| Formula | Space group | System | Functional | Remark | Result |
|---|---|---|---|---|---|
| Cd₄STe₃ | R3m | - | GGA-PBEsol | doubtful: the gap is so narrow that the bands may be inverted | CBM effective mass 0.05 mₑ |
| Pb₂SnSTe₂ | C2/m | Immm ordering | MS1 | doubtful: it includes the strain energy of another functional's geometry | relative energy vs. Imm2 ordering 9.155 meV/atom |
| Ti₂PbBaO₆ | Amm2 | 10 GPa | GGA-PBEsol | - | atomic volume 12 A^3/atom |
| LaCu2BiO2Se2 | Cmm2 | - | SevenNet-0 (machine-learned potential) | - | lowest optical-branch frequency at the BZ center (negative for an imaginary mode) 39.63 cm-1 |